With DFT (PBEsol), we obtain for Cu$_2$SnTe$_2$S (Cc) a ΔH$_{mix}$ relative to Cu$_2$SnS$_3$ (Cc) and Cu$_2$SnTe$_3$ (Cc) of 15.78 meV/atom.